1. ZnAl2GeN4 in I-42m, interstitial Mg: r2SCAN, against HSE06's band edges depth of the defect's deepest level from the nearer band edge 0.65 eV
2. triclinic Sb₈Se₉S₃ in P-1, As replacing Se: r2SCAN+rVV10, against HSE06's band edges depth of the defect's deepest level from the nearer band edge 0.64 eV, position of the defect's donor level below E_CBM 0.85 eV, dopant acceptor level above the VBM 0.64 eV
3. PbS in Cmcm, interstitial H: r2SCAN+rVV10, against HSE06's band edges depth of the defect's deepest level from the nearer band edge 0.14 eV, position of the defect's donor level below E_CBM 0.14 eV, acceptor ionization energy ΔE_A from the valence band edge 1.48 eV, defect formation energy of interstitial hydrogen in the +1 charge state for E_F at the top of the valence band 0.38 eV
4. orthorhombic Sc₂TeS₂ in Immm, interstitial Mn: r2SCAN+rVV10, against HSE06's band edges depth of the defect's deepest level from the nearer band edge 0.18 eV